Calculated properties

Formula, Method, Work per unit area to separate the interface into two free surfaces [J/m2], Shortest interatomic distance across the interface [Å], Interface dipole (ID) [eV]
Pbcn CaB2O4(101) on F-43m ZrCoBi(100), r2SCAN+rVV10, 0.829, 1.95, -0.389